Calculated properties

Formula  Space group  Functional  GH [GPa]  Young's modulus (Voigt–Reuss–Hill average) [GPa]  Stiffness matrix element C11 [GPa]  Stiffness matrix element C12 [GPa]  Stiffness matrix element C13 [GPa]  Stiffness matrix element C33 [GPa]
SrGa2  P6/mmm  PET-OMAD-S (machine-learned potential)  27.15  66.33  96.46  25.61  22.56  46.07